Task: estimate the WC result for the Au2Cu3InSn6 (10-10) surface in P-3m1 (film 11.2 angstroms in thickness) (remark: doubtful: it includes the strain energy of another functional's geometry).
Answer: surface formation energy 0.7 J m⁻²

Task: estimate the LDA result for HfZrTiNi4As4 in Pm (remark: doubtful: the average over energy may be far from the value at the Fermi level itself, and can even change the other way).
Answer: near-Fermi-level density of states (DOS, window half-width ≈ 0.4 eV) 0.420 states/eV per atom

Q: What does r2SCAN give for the Rb2PtAs2 (100) surface in Cmcm (film 6.6 angstroms in thickness)?
A: The EA is 0.9 eV.

Task: estimate the HISS result for a neutral Zr vacancy in Zr3Co2Cu3 in P31m (24-atom cell).
Answer: near-Fermi-level density of states (DOS, window half-width ≈ 0.4 eV) 0.523 states/eV per atom